DFT results

formula; space group; system; functional; remark; formation energy [eV per atom]
TaMo6Cr intermetallic; Cm, monoclinic; -; HSE06; doubtful: it includes the strain energy of another functional's geometry; 0.1
HgCuAgGeTe4; I-4, tetragonal; -; LDA; doubtful: it includes the strain energy of another functional's geometry; -0.1
Au2Ag6Bi intermetallic; Immm, orthorhombic; -; PET-OMAD-S (machine-learned potential); -; 0.0
Al2Pt2CoCrTi2; F222, orthorhombic; -; PET-OMat-S (machine-learned potential); -; -0.7
Pd8Zn2P (palladium zinc phosphide); C2/m, monoclinic; -; BEEF-vdW; doubtful: it includes the strain energy of another functional's geometry; -0.4
Re2MoS6; -; sheet; MACE-MPA-0 (machine-learned potential); -; -0.5
Al2PtRh2IrMn2; P-4m2, tetragonal; -; SevenNet-0 (machine-learned potential); -; -0.7
Sr3Sc4O9 (strontium scandium oxide); R3, rhombohedral; -; MACE-MPA-0 (machine-learned potential); -; -3.4
Sc3Zn2In intermetallic; P4/mmm, tetragonal; -; PET-OMat-S (machine-learned potential); -; -0.4
Pd2AgCu2In intermetallic; P-6m2, hexagonal; -; optB88-vdW; doubtful: it includes the strain energy of another functional's geometry; -0.1
Ca2BaNP; P4/mmm, tetragonal; -; PBEsol+D3(BJ); -; -1.0
Cu2ZrTe3 (copper zirconium telluride); Imm2, orthorhombic; -; PBEsol; -; -0.2
Ti5Ta intermetallic; P-62m, hexagonal; -; LDA; doubtful: it includes the strain energy of another functional's geometry; 0.1
Al2SSeTe; Cm, monoclinic; -; SevenNet-l3i5 (machine-learned potential); -; -0.7
YMo4Cu3O12 (yttrium molybdenum copper oxide); Im-3, cubic; -; r²SCAN+rVV10; -; -1.9
TiCo3Al2; P4/mmm; -; PBEsol; -; -0.6